Simulation summary

r2SCAN predicts that SiO₂ (silica) (I4̄2d, #122) (remark: signs depend on the cell's orientation) has a piezoelectric coefficient d14 of 2.9 pC/N and a piezoelectric coefficient d36 of 6.4 pC/N.
r2SCAN+U and HSE06 predicts that PbMn(SO4)2 (P43212) (remark: signs depend on the cell's orientation) has a piezoelectric coefficient d14 of 3.4 pC/N.
r2SCAN+U and HSE06 gives Ni₂FeSbO₆ (R3, #146) (remark: signs depend on the cell's orientation) a piezoelectric coefficient d11 of -0.2 pC/N, a piezoelectric coefficient d14 of 0.4 pC/N, a piezoelectric coefficient d15 of 5.5 pC/N, a piezoelectric coefficient d22 of 1.4 pC/N, a piezoelectric coefficient d31 of 0.2 pC/N and a piezoelectric coefficient d33 of 0.4 pC/N.
r2SCAN predicts that MgZn₂S₃ (Imm2, #44) (remark: signs depend on the cell's orientation) has a piezoelectric coefficient d15 of -5.4 pC/N, a piezoelectric coefficient d24 of 4.9 pC/N, a piezoelectric coefficient d31 of -1.8 pC/N, a piezoelectric coefficient d32 of 2.4 pC/N and a piezoelectric coefficient d33 of -0.6 pC/N.
r2SCAN+rVV10 and r2SCAN predicts that Mg₂Sn₂AsP₃ (C2, #5) (remark: signs depend on the cell's orientation) has a piezoelectric coefficient d14 of 2.1 pC/N, a piezoelectric coefficient d16 of -3.1 pC/N, a piezoelectric coefficient d21 of -1.1 pC/N, a piezoelectric coefficient d22 of -0.7 pC/N, a piezoelectric coefficient d23 of 1.8 pC/N and a piezoelectric coefficient d25 of 1.5 pC/N.
r2SCAN gives Bi2WO6 (Pca21) (remark: signs depend on the cell's orientation) a piezoelectric coefficient d15 of -83.7 pC/N, a piezoelectric coefficient d24 of 4.1 pC/N, a piezoelectric coefficient d31 of -18.8 pC/N, a piezoelectric coefficient d32 of 3.0 pC/N and a piezoelectric coefficient d33 of -30.4 pC/N.
r2SCAN+U and HSE06 predicts that NiNb2O6 (P321) (remark: signs depend on the cell's orientation) has a piezoelectric coefficient d11 of 0.1 pC/N and a piezoelectric coefficient d14 of 8.6 pC/N.
r2SCAN+rVV10 and r2SCAN gives BaAg2SnTeS3 (P1) (remark: signs depend on the cell's orientation) a piezoelectric coefficient d21 of 7.4 pC/N, a piezoelectric coefficient d22 of -18.3 pC/N, a piezoelectric coefficient d23 of 8.5 pC/N, a piezoelectric coefficient d24 of 0.3 pC/N, a piezoelectric coefficient d25 of 14.0 pC/N and a piezoelectric coefficient d26 of 23.3 pC/N.
r2SCAN predicts that Li₁₀B₁₄O₂₅Cl₂ (F23, #196) (remark: signs depend on the cell's orientation) has a piezoelectric coefficient d14 of 1.3 pC/N.
r2SCAN predicts that ZnBeGe₂N₄ (I4̄, #82) (remark: signs depend on the cell's orientation) has a piezoelectric coefficient d14 of -0.6 pC/N, a piezoelectric coefficient d15 of 0.6 pC/N, a piezoelectric coefficient d31 of 0.4 pC/N and a piezoelectric coefficient d36 of -1.1 pC/N.
r2SCAN gives c-hafnium(IV) nitride (remark: signs depend on the cell's orientation) a piezoelectric coefficient d14 of -10.2 pC/N.
r2SCAN predicts that Ba₇Cl₂F₁₂ (P6̄, #174) (remark: signs depend on the cell's orientation) has a piezoelectric coefficient d11 of 3.2 pC/N and a piezoelectric coefficient d22 of 2.2 pC/N.
r2SCAN predicts that wurtzite GaAs (P63mc) (remark: signs depend on the cell's orientation) has a piezoelectric coefficient d15 of 1.8 pC/N, a piezoelectric coefficient d31 of 0.8 pC/N and a piezoelectric coefficient d33 of -2.2 pC/N.
r2SCAN+rVV10 and r2SCAN predicts that MgIn₂Te₂Se₂ (C2, #5) (remark: signs depend on the cell's orientation) has a piezoelectric coefficient d14 of 1.7 pC/N, a piezoelectric coefficient d16 of -9.0 pC/N, a piezoelectric coefficient d21 of -3.9 pC/N, a piezoelectric coefficient d22 of -0.5 pC/N, a piezoelectric coefficient d23 of 5.0 pC/N and a piezoelectric coefficient d25 of 1.3 pC/N.
r2SCAN+rVV10 and r2SCAN predicts that Zn4TeSe3 (P-43m) (remark: signs depend on the cell's orientation) has a piezoelectric coefficient d14 of -0.2 pC/N.
r2SCAN gives CaAsP (C2, #5) (remark: signs depend on the cell's orientation) a piezoelectric coefficient d14 of -2.2 pC/N, a piezoelectric coefficient d16 of 1.0 pC/N, a piezoelectric coefficient d21 of 0.0 pC/N, a piezoelectric coefficient d22 of 1.3 pC/N, a piezoelectric coefficient d23 of -1.6 pC/N and a piezoelectric coefficient d25 of -5.5 pC/N.
r2SCAN and PBEsol+U predicts that CoGa₂Se₄ (I4̄, #82) (remark: signs depend on the cell's orientation) has a piezoelectric coefficient d14 of 1.8 pC/N, a piezoelectric coefficient d15 of 2.3 pC/N, a piezoelectric coefficient d31 of 1.1 pC/N and a piezoelectric coefficient d36 of 0.5 pC/N.
r2SCAN gives 14H-silicon carbide (P3m1, #156) (remark: signs depend on the cell's orientation) a piezoelectric coefficient d15 of 0.2 pC/N, a piezoelectric coefficient d22 of 0.0 pC/N, a piezoelectric coefficient d31 of 0.0 pC/N and a piezoelectric coefficient d33 of 0.0 pC/N.
r2SCAN predicts that CsAlF4 (P-62m) (remark: signs depend on the cell's orientation) has a piezoelectric coefficient d11 of 1.5 pC/N.
r2SCAN+U and HSE06 predicts that MgHfV2O6 (P1) (remark: signs depend on the cell's orientation) has a piezoelectric coefficient d31 of 0.9 pC/N, a piezoelectric coefficient d32 of 0.9 pC/N, a piezoelectric coefficient d33 of -3.2 pC/N, a piezoelectric coefficient d34 of -0.2 pC/N, a piezoelectric coefficient d35 of 0.3 pC/N and a piezoelectric coefficient d36 of 1.0 pC/N.
r2SCAN predicts that stannite-type copper zinc silicon sulfide (remark: signs depend on the cell's orientation) has a piezoelectric coefficient d14 of -2.3 pC/N and a piezoelectric coefficient d36 of -1.5 pC/N.
r2SCAN+U and HSE06 gives SrVMoO₆ (P1, #1) (remark: signs depend on the cell's orientation) a piezoelectric coefficient d31 of 1.5 pC/N, a piezoelectric coefficient d32 of -0.3 pC/N, a piezoelectric coefficient d33 of -0.9 pC/N, a piezoelectric coefficient d34 of 0.2 pC/N, a piezoelectric coefficient d35 of 0.5 pC/N and a piezoelectric coefficient d36 of -0.4 pC/N.
r2SCAN gives YAl₇N₈ (Cm, #8) (remark: signs depend on the cell's orientation) a piezoelectric coefficient d31 of -0.5 pC/N, a piezoelectric coefficient d32 of 1.5 pC/N, a piezoelectric coefficient d33 of -0.7 pC/N and a piezoelectric coefficient d35 of -4.2 pC/N.
PBEsol+U predicts that RuAsO4 (I41md) (remark: signs depend on the cell's orientation) has a piezoelectric coefficient d15 of -1.2 pC/N, a piezoelectric coefficient d31 of 0.1 pC/N and a piezoelectric coefficient d33 of -0.2 pC/N.
r2SCAN gives La₂ZnTi₂O₈ (P4̄m2, #115) (remark: signs depend on the cell's orientation) a piezoelectric coefficient d15 of 3.5 pC/N and a piezoelectric coefficient d31 of 0.7 pC/N.
r2SCAN gives CuBeGaSe₃ (Cm, #8) (remark: signs depend on the cell's orientation) a piezoelectric coefficient d11 of 0.5 pC/N, a piezoelectric coefficient d12 of -0.5 pC/N, a piezoelectric coefficient d13 of -0.4 pC/N, a piezoelectric coefficient d15 of 0.1 pC/N, a piezoelectric coefficient d24 of 3.4 pC/N and a piezoelectric coefficient d26 of -1.6 pC/N.
r2SCAN predicts that Zn3WN4 (Pmn21) (remark: signs depend on the cell's orientation) has a piezoelectric coefficient d15 of 2.2 pC/N, a piezoelectric coefficient d24 of 4.6 pC/N, a piezoelectric coefficient d31 of 2.1 pC/N, a piezoelectric coefficient d32 of 1.6 pC/N and a piezoelectric coefficient d33 of -3.7 pC/N.
r2SCAN+U and HSE06 gives Ba6Mn5O15 (R32) (remark: signs depend on the cell's orientation) a piezoelectric coefficient d11 of 2.7 pC/N and a piezoelectric coefficient d14 of 0.5 pC/N.
r2SCAN gives Ge3Si13 (P1) (remark: signs depend on the cell's orientation) a piezoelectric coefficient d21 of 0.0 pC/N, a piezoelectric coefficient d22 of 0.0 pC/N, a piezoelectric coefficient d23 of 0.0 pC/N, a piezoelectric coefficient d24 of 0.0 pC/N, a piezoelectric coefficient d25 of 0.0 pC/N and a piezoelectric coefficient d26 of 0.0 pC/N.
r2SCAN gives Sr₂MoO₅ (P1, #1) (remark: signs depend on the cell's orientation) a piezoelectric coefficient d21 of 0.0 pC/N, a piezoelectric coefficient d22 of 0.0 pC/N, a piezoelectric coefficient d23 of 0.0 pC/N, a piezoelectric coefficient d24 of 0.1 pC/N, a piezoelectric coefficient d25 of 1.2 pC/N and a piezoelectric coefficient d26 of -0.5 pC/N.
r2SCAN gives Al₃O₃(PO₄) (R3m, #160) (remark: signs depend on the cell's orientation) a piezoelectric coefficient d15 of 5.0 pC/N, a piezoelectric coefficient d22 of 2.6 pC/N, a piezoelectric coefficient d31 of 0.8 pC/N and a piezoelectric coefficient d33 of 0.5 pC/N.
r2SCAN gives GeNb2O6 (Cc) (remark: signs depend on the cell's orientation) a piezoelectric coefficient d31 of 2.6 pC/N, a piezoelectric coefficient d32 of 0.2 pC/N, a piezoelectric coefficient d33 of 0.4 pC/N and a piezoelectric coefficient d35 of 5.3 pC/N.